Simulation summary

compound & space group & system & theory & remark & result \\
\hline
In-doped 3C-SiC (F-43m, 4.5×10²⁰ cm⁻³, 0.926% of Si sites substituted) & - & neutral dopants on a regular lattice, r2SCAN cell of the dopant-free crystal, SOC off & DFT-r2SCAN & not checked against measurements; its carriers are neither clearly free nor bound & total magnetic moment per dopant 0.36 Bohr magnetons; magnetic moment on the atoms neighboring In 0.08 Bohr magnetons \\
hexagonal elemental ruthenium & P6₃/mmc & tungsten as a solute on the (0001) face, stepped (011̄9), unreconstructed, step type: A (close-packed, square microfacet), step sequence: alternating A/B, avg. terrace width: 10.5 Å, W line density: 1 per 8.1 Å of step, W adatom site: terrace hcp hollow & DFT-PBEsol & - & height h above the ideal (unrelaxed) terrace 1.68 Å; d_min(W-Ru) 2.34 Å \\
clean AlN(101̄0) surface & - & Cl atom (in Cl2HSi; bonded to Si) of reacted SiHCl3 (split into Cl2HSi (on Al and N) and Cl (on Al)), θ = 1.08 nm⁻² & r²SCAN ΔSCF on r²SCAN+rVV10 geometries & not checked against measurements; other products may be lower & Cl 2p3/2 BE shift (reference: Cl attached to Si in SiHCl₃ vapor) -1.78 eV; initial-state contribution to the Cl 2p3/2 core-level shift relative to Cl bonded to Si in gas-phase SiHCl₃ -0.48 eV; core-hole screening part of the Cl 2p3/2 CLS relative to Cl bonded to Si in an isolated SiHCl₃ molecule -1.30 eV \\
substitutional W on the Si site near the Si(001) surface covered with Si₄O₅N₂ & - & d = 1.4 Å from interface 2 into a-Si₄O₅N₂, first shell 1 N / 3 O & HISS & one site in one model; includes a wider rearrangement of the stack; the same calculation in HSE06 missed its lab check & effective electron correlation energy, U_eff, of the defect in charge state +1 1.55 eV \\
reaction Si3H8* → SiH3SiH2* + SiH3* on Co/Si-terminated CoSi(100) precovered with 3.2 Me-amd per nm² & - & 1.56 nm² cell, Me-amd: N,N'-dimethylacetamidinate & harmonic transition-state theory on r²SCAN+rVV10//rev-vdW-DF2 & the same calculation in rev-vdW-DF2 missed its lab check on clean surfaces' barriers; it may split as it lands; the layer has a lower arrangement that the search missed; the barrier may be far too high, as the path may not begin at the reactant's lowest pose; the barrier may be too low, as DFT didn't follow the whole path; the slab's lower magnetic state isn't used & log10 of the forward rate constant in s⁻¹ at 200 °C -4.2; log10 of the forward rate constant in s⁻¹ at 300 °C -1.7; log10 of the forward rate constant in s⁻¹ at 400 °C 0.1 \\
amorphous InGaZnO_x (In/Ga/Zn molar ratio 4/1/1) & - & H atom (neighbours In at 1.92 Å (which has 4 O), In at 2.03 Å (5 O); nearest O at 2.73 and 2.90 Å) at an O vacancy holding one H (charge +1; as H on metal; the missing O was bonded to 3 In and 1 Zn; nearest metals In at 2.2 Å, In at 2.3 Å, Zn at 2.5 Å, In at 2.6 Å and Ga at 3.3 Å) & DFT-r2SCAN & such values missed their lab check, which had only other elements; a learned potential made the glass & ²H quadrupolar coupling constant (C_Q) 0.029 MHz; EFG asymmetry parameter η 0.84 \\
gaseous Si(NMe2)2(OiPr) & - & name: bis(dimethylamido)(isopropoxo)silicon & binary-encounter-Bethe (BEB) theory on G0W0 levels//ωB97X-D3(BJ) & not checked against measurements & electron-impact ionization rate constant (Maxwellian EEDF, Te = 2 eV) 1.2e-15 m³/s; electron-impact ionization rate constant (Maxwellian EEDF, Te = 3 eV) 7.5e-15 m³/s; electron-impact ionization rate constant (Maxwellian EEDF, Te = 5 eV) 4.4e-14 m³/s; electron-impact ionization rate constant (Maxwellian EEDF, Te = 10 eV) 2.2e-13 m³/s \\
copper on Al sites in the RuAl(110) / N-terminated TiN(111) coincidence interface & - & A = 1.64 nm² per solute, coincidence lattice of 13:21 surface meshes, azimuthal rotation 11.3°, TiN strained by 1.7% and -1.2% & DFT-r2SCAN & not checked against measurements; an idealized interface, with no sites tried inside the TiN & E_seg at the most stable segregation site, relative to a substitutional site in bulk RuAl (negative if bound) -0.26 eV \\